DFT results

Ti2PtS3Se3 (space group No. 156); r2SCAN+D3(BJ); average volume per atom: 21 Å³/atom
MoPAs (space group No. 36); DFT (r2SCAN); ΔHf: -0.4 eV atom⁻¹